Formula; Space group; Case; Functional; Cell volume per atom [A^3/atom]
Ag2 Au2 Ba1 Se8 Sn2 Sr1; P2; biaxially strained by +2% in the (001) plane; DFT-HSE06; 29.2
Be2 Hg2 Mg1 Te5; I-4m2; -; DFT-r2SCAN; 29.6